| compound | symmetry | functional | ΔHf [eV per atom] |
|---|---|---|---|
| HgBeO₂ | P1, triclinic | r2SCAN+rVV10 | -1.66 |
| CdIn₂Se₂S₂ | F-43m, cubic | DFT-r2SCAN | -0.75 |
| Mg₂FeTi₃N₆ | Pmma, orthorhombic | DFT-r2SCAN | -1.34 |
| LiSn₂F₉ | P-3c1, trigonal | DFT-r2SCAN | -2.77 |
| Cu₃S₂ | Ia-3, cubic | DFT-r2SCAN | -0.25 |
| MnRhSb | P4/nmm, tetragonal | DFT-r2SCAN | -0.41 |
| Al₂VTe₄ | Cmmm, orthorhombic | r2SCAN+rVV10 | -0.51 |
| Y₂(CN₂)NCl | Cmmm, orthorhombic | DFT-r2SCAN | -1.58 |